{"compound": "amorphous InGaO_x (In/Ga = 1/1)", "system": "O atom (bonded to 4 In; 3.56 Å from the defect) at an O vacancy holding one H (charge -1; as H on metal; the missing O was bonded to 4 In; nearest metals In at 2.0 Å, In at 2.1 Å, In at 2.3 Å, In at 2.4 Å and In at 3.8 Å)", "method": "HSE06 on r2SCAN geometries", "remark": "such values missed their lab check; a learned potential made the glass; it may ionize in a larger cell; metals trap two of the electrons, and in HSE06 such forms are almost never as stable as charge +1", "C_Q (e²qQ/h) of ¹⁷O [MHz]": 2.21}
{"compound": "amorphous Ga-Zn oxide (Ga:Zn = 5:1)", "system": "O atom (bonded to 3 Ga at 1.83 to 2.02 Å), defect-free, quenched sample 5", "method": "HSE06 on r2SCAN geometries", "remark": "such values missed their lab check; a learned potential made the glass", "C_Q (e²qQ/h) of ¹⁷O [MHz]": 5.95}
{"compound": "amorphous InZnO_x (In/Zn = 1/1)", "system": "O atom (bonded to 3 In at 2.08 to 2.16 Å), defect-free, quenched sample 7", "method": "HSE06 on r2SCAN geometries", "remark": "such values missed their lab check; a learned potential made the glass", "C_Q (e²qQ/h) of ¹⁷O [MHz]": 4.54}
{"compound": "amorphous InGaZnO4 of low density (5.53 g/cm³)", "system": "O atom (bonded to 1 In, 1 Ga and 2 Zn; to 1 Ga and 2 Zn without the defect; 2.86 Å from the defect) at an O vacancy (charge +2; the missing O was bonded to 1 In, 1 Ga and 2 Zn; nearest metals Zn at 1.5 Å, Ga at 2.3 Å, In at 2.4 Å, Ga at 3.2 Å and Zn at 3.3 Å)", "method": "HSE06 on r2SCAN geometries", "remark": "such values missed their lab check; a learned potential made the glass", "C_Q (e²qQ/h) of ¹⁷O [MHz]": 5.96}
{"compound": "a-InGaZnO (In:Ga:Zn = 3:2:1)", "system": "O atom (bonded to 2 In and 2 Zn at 1.98 to 2.15 Å), defect-free, quenched sample 5", "method": "HSE06 on r2SCAN geometries", "remark": "such values missed their lab check; a learned potential made the glass", "C_Q (e²qQ/h) of ¹⁷O [MHz]": -1.88}
{"compound": "amorphous InGaO_x (In/Ga = 1/5)", "system": "O atom (bonded to 3 Ga; 2.78 Å from the defect) at an O vacancy holding one H (charge +1; as H on metal; the missing O was bonded to 3 Ga; nearest metals Ga at 1.5 Å, Ga at 1.9 Å, Ga at 3.4 Å, Ga at 3.6 Å and Ga at 3.6 Å)", "method": "LAK on r2SCAN geometries", "remark": "such values missed their lab check; a learned potential made the glass; includes a lasting rearrangement of the glass", "C_Q (e²qQ/h) of ¹⁷O [MHz]": 4.98}
{"compound": "a-InGaZnO (In:Ga:Zn = 2:1:3)", "system": "O atom (bonded to 1 In and 2 Zn; to 1 In, 1 Ga and 2 Zn without the defect; 3.53 Å from the defect) at an O vacancy holding one H (charge -1; as H on metal; the missing O was bonded to 2 In and 1 Ga; nearest metals In at 1.9 Å, Ga at 1.9 Å, In at 2.4 Å, Zn at 2.6 Å and Zn at 3.3 Å)", "method": "DFT (r2SCAN)", "remark": "such values missed their lab check; a learned potential made the glass; it may ionize in a larger cell; metals trap two of the electrons, and in HSE06 such forms are almost never as stable as charge +1", "C_Q (e²qQ/h) of ¹⁷O [MHz]": -4.49, "η (EFG)": 0.70}
{"compound": "amorphous InGaO_x (In/Ga = 3/1)", "system": "O atom (bonded to 3 In and 1 Ga; 3.84 Å from the defect) at interstitial H (charge -1; as H on metal; nearest metals Ga at 1.7 Å, In at 2.3 Å, Ga at 2.9 Å, Ga at 3.2 Å and In at 3.3 Å)", "method": "HSE06 on r2SCAN geometries", "remark": "such values missed their lab check; a learned potential made the glass; usually not the lowest form at this charge", "C_Q (e²qQ/h) of ¹⁷O [MHz]": -1.62}
{"compound": "amorphous In-Ga-Zn oxide (In:Ga:Zn = 5:1:6)", "system": "O atom (bonded to 3 In and 1 Zn at 2.04 to 2.36 Å), defect-free, quenched sample 7", "method": "DFT (r2SCAN)", "remark": "such values missed their lab check; a learned potential made the glass; the sign means little, as η is near 1", "C_Q (e²qQ/h) of ¹⁷O [MHz]": -2.56, "η (EFG)": 0.92}
{"compound": "amorphous InGaO_x (In/Ga = 1/2)", "system": "O atom (bonded to 1 In and 2 Ga; 3.16 Å from the defect) at an O vacancy (charge +2; the missing O was bonded to 1 In and 2 Ga; nearest metals Ga at 2.4 Å, In at 2.5 Å, Ga at 2.5 Å, In at 3.1 Å and Ga at 3.6 Å)", "method": "DFT (r2SCAN)", "remark": "such values missed their lab check; a learned potential made the glass; includes a lasting rearrangement of the glass", "C_Q (e²qQ/h) of ¹⁷O [MHz]": 5.93, "η (EFG)": 0.16}
{"compound": "non-crystalline Ga2O3", "system": "O atom (bonded to 3 Ga; 2.40 Å from the defect) at an O vacancy (charge 0; the missing O was bonded to 4 Ga; nearest metals Ga at 1.2 Å, Ga at 1.7 Å, Ga at 2.2 Å, Ga at 2.5 Å and Ga at 3.5 Å)", "method": "LAK on r2SCAN geometries", "remark": "such values missed their lab check; a learned potential made the glass", "C_Q (e²qQ/h) of ¹⁷O [MHz]": 6.54}
{"compound": "amorphous GaZnO_x (Ga/Zn = 2/1)", "system": "O atom (bonded to 2 Ga and 1 Zn at 1.82 to 2.11 Å), defect-free, quenched sample 3", "method": "DFT (r2SCAN)", "remark": "such values missed their lab check; a learned potential made the glass", "C_Q (e²qQ/h) of ¹⁷O [MHz]": 5.64, "η (EFG)": 0.49}
{"compound": "amorphous InZnO_x (In/Zn = 2/1)", "system": "O atom (bonded to 2 In and 2 Zn; 2.72 Å from the defect) at interstitial H (charge -1; as H on metal; nearest metals Zn at 1.9 Å, In at 2.0 Å, Zn at 2.1 Å, Zn at 2.8 Å and In at 3.3 Å)", "method": "DFT (r2SCAN)", "remark": "such values missed their lab check; a learned potential made the glass; usually not the lowest form at this charge; the sign means little, as η is near 1", "C_Q (e²qQ/h) of ¹⁷O [MHz]": 2.42, "η (EFG)": 0.92}
{"compound": "amorphous GaZnO_x (Ga/Zn = 1/1)", "system": "O atom (bonded to 1 Ga and 2 Zn; to 2 Ga and 2 Zn without the defect; 1.96 Å from the defect) at an O vacancy (charge +2; the missing O was bonded to 4 Zn; nearest metals Zn at 1.8 Å, Zn at 2.1 Å, Zn at 2.4 Å, Zn at 2.5 Å and Ga at 3.0 Å)", "method": "HSE06 on r2SCAN geometries", "remark": "such values missed their lab check; a learned potential made the glass", "C_Q (e²qQ/h) of ¹⁷O [MHz]": 4.63}
{"compound": "a-InGaZnO (In:Ga:Zn = 10:1:1)", "system": "O atom (bonded to 3 In and 1 Zn; 3.36 Å from the defect) at an O vacancy holding one H (charge +1; as H on metal; the missing O was bonded to 4 In; nearest metals In at 2.0 Å, In at 2.5 Å, In at 2.6 Å, In at 3.4 Å and In at 4.2 Å)", "method": "DFT (r2SCAN)", "remark": "such values missed their lab check; a learned potential made the glass", "C_Q (e²qQ/h) of ¹⁷O [MHz]": 2.98, "η (EFG)": 0.42}
{"compound": "a-InGaZnO (In:Ga:Zn = 3:1:1)", "system": "O atom (neighbours Ga at 1.88 Å (which has 3 O), In at 2.07 Å (5 O), In at 2.10 Å (6 O); 2.94 Å from the defect) at an O vacancy (charge 0; the missing O was bonded to 2 In, 1 Ga and 1 Zn; nearest metals Ga at 1.4 Å, In at 2.0 Å, In at 2.2 Å, Zn at 2.6 Å and Ga at 3.2 Å)", "method": "HSE06 on r2SCAN geometries", "remark": "such values missed their lab check; a learned potential made the glass; it may ionize in a larger cell", "C_Q (e²qQ/h) of ¹⁷O [MHz]": 5.19, "η (EFG)": 0.10}
{"compound": "non-crystalline In2O3", "system": "O atom (bonded to 4 In; 2.30 Å from the defect) at an O vacancy holding one H (charge +1; as H on metal; the missing O was bonded to 4 In; nearest metals In at 1.9 Å, In at 2.2 Å, In at 2.2 Å, In at 2.7 Å and In at 3.4 Å)", "method": "DFT (r2SCAN)", "remark": "such values missed their lab check; a learned potential made the glass", "C_Q (e²qQ/h) of ¹⁷O [MHz]": 2.09, "η (EFG)": 0.36}
{"compound": "amorphous InZnO_x (In/Zn = 1/3)", "system": "O atom (bonded to 2 In and 2 Zn; 2.10 Å from the defect) at an O vacancy holding two H (charge 0; as two H on metals; the missing O was bonded to 3 In and 1 Zn; nearest metals In at 1.7 Å, Zn at 2.3 Å, In at 2.4 Å, In at 2.7 Å and In at 3.6 Å)", "method": "LAK on r2SCAN geometries", "remark": "such values missed their lab check; a learned potential made the glass; the sign means little, as η is near 1", "C_Q (e²qQ/h) of ¹⁷O [MHz]": -2.35}
{"compound": "a-InGaZnO (In:Ga:Zn = 1:4:1)", "system": "O atom (bonded to 2 In and 1 Ga; 2.82 Å from the defect) at an O vacancy holding one H (charge -1; as H on metal; the missing O was bonded to 3 Ga; nearest metals Ga at 1.7 Å, Ga at 1.7 Å, Ga at 1.7 Å, Ga at 3.5 Å and Ga at 3.7 Å)", "method": "HSE06 on r2SCAN geometries", "remark": "such values missed their lab check; a learned potential made the glass; metals trap two of the electrons, and in HSE06 such forms are almost never as stable as charge +1", "C_Q (e²qQ/h) of ¹⁷O [MHz]": 5.30}
{"compound": "amorphous In-Zn oxide (In:Zn = 5:1)", "system": "O atom (bonded to 3 In at 2.03 to 2.08 Å), defect-free, quenched sample 3", "method": "HSE06 on r2SCAN geometries", "remark": "such values missed their lab check; a learned potential made the glass", "C_Q (e²qQ/h) of ¹⁷O [MHz]": 5.75}
{"compound": "amorphous GaZnO_x (Ga/Zn = 1/2)", "system": "O atom (bonded to 3 Ga; 3.48 Å from the defect) at interstitial H (charge -1; as a hydroxyl; nearest metals Zn at 2.4 Å, Zn at 2.4 Å, Zn at 2.4 Å, Zn at 2.7 Å and Ga at 2.9 Å)", "method": "LAK on r2SCAN geometries", "remark": "such values missed their lab check; a learned potential made the glass; it may ionize in a larger cell; metals trap two of the electrons, and in HSE06 such forms are almost never as stable as charge +1; includes a lasting rearrangement of the glass", "C_Q (e²qQ/h) of ¹⁷O [MHz]": 4.40}
{"compound": "a-InGaZnO (In:Ga:Zn = 1:3:6)", "system": "O atom (bonded to 2 Ga and 2 Zn; 2.96 Å from the defect) at interstitial H (charge +1; as a hydroxyl; nearest metals Zn at 2.3 Å, Zn at 2.4 Å, Zn at 2.5 Å, Zn at 2.6 Å and In at 2.8 Å)", "method": "HSE06 on r2SCAN geometries", "remark": "such values missed their lab check; a learned potential made the glass; includes a lasting rearrangement of the glass", "C_Q (e²qQ/h) of ¹⁷O [MHz]": -2.31}
{"compound": "a-InGaZnO (In:Ga:Zn = 2:3:1)", "system": "O atom (bonded to 2 Ga and 1 Zn at 1.83 to 2.05 Å), defect-free, quenched sample 8", "method": "HSE06 on r2SCAN geometries", "remark": "such values missed their lab check; a learned potential made the glass", "C_Q (e²qQ/h) of ¹⁷O [MHz]": 4.37}
{"compound": "amorphous InZnO_x (In/Zn = 1/5)", "system": "O atom (bonded to 2 In and 2 Zn; 2.95 Å from the defect) at interstitial H (charge -1; as a hydroxyl; nearest metals Zn at 2.5 Å, Zn at 2.5 Å, Zn at 2.6 Å, Zn at 2.7 Å and In at 2.9 Å)", "method": "LAK on r2SCAN geometries", "remark": "such values missed their lab check; a learned potential made the glass; it may ionize in a larger cell; metals trap two of the electrons, and in HSE06 such forms are almost never as stable as charge +1; includes a lasting rearrangement of the glass", "C_Q (e²qQ/h) of ¹⁷O [MHz]": -2.57}
{"compound": "amorphous In-Zn oxide (In:Zn = 1:2)", "system": "O atom (bonded to 1 In and 3 Zn; 3.32 Å from the defect) at an O vacancy holding one H (charge -1; as H on metal; the missing O was bonded to 2 In and 2 Zn; nearest metals Zn at 1.9 Å, In at 1.9 Å, Zn at 2.4 Å, In at 2.6 Å and Zn at 3.0 Å)", "method": "DFT (r2SCAN)", "remark": "such values missed their lab check; a learned potential made the glass; it may ionize in a larger cell; metals trap two of the electrons, and in HSE06 such forms are almost never as stable as charge +1", "C_Q (e²qQ/h) of ¹⁷O [MHz]": 2.02, "η (EFG)": 0.89}
{"compound": "amorphous InGaO_x (In/Ga = 2/1)", "system": "O atom (bonded to 4 In at 2.11 to 2.18 Å) (the higher in coupling of 2 such), defect-free, quenched sample 5", "method": "HSE06 on r2SCAN geometries", "remark": "such values missed their lab check; a learned potential made the glass", "C_Q (e²qQ/h) of ¹⁷O [MHz]": 2.86}
{"compound": "a-InGaZnO (In:Ga:Zn = 1:1:2)", "system": "O atom (bonded to 2 In and 2 Zn; 3.98 Å from the defect) at interstitial H (charge +1; as a hydroxyl; nearest metals Ga at 2.4 Å, Zn at 2.5 Å, Ga at 2.7 Å, Zn at 2.8 Å and In at 2.9 Å)", "method": "DFT (r2SCAN)", "remark": "such values missed their lab check; a learned potential made the glass", "C_Q (e²qQ/h) of ¹⁷O [MHz]": 2.14, "η (EFG)": 0.51}